| Crystal | Space group | System | Method | Remark | Metastable transition level above valence band (-3/-4) [eV] |
|---|---|---|---|---|---|
| monoclinic HfO2 | P21/c | Ca on Hf's site next to Mg on Hf's site | r²SCAN | Ca_Hf–Mg_Hf(-4) may not be converged | 1.22 |